| formula | symmetry | case | theory | EA [eV] |
|---|---|---|---|---|
| Cl6CsKSn (110) | F-43m | 14.9-Å-thick slab | PBE+D3(BJ) | 4.7 |